Simulation summary

r²SCAN+rVV10 predicts that a lone Ti atom on free-standing graphene with a triangular tetravacancy (central C and its three neighbours missing) singly H-terminated at its 6 rim sites (at its deepest site) has a shortest titanium–hydrogen distance of 2.16 angstrom.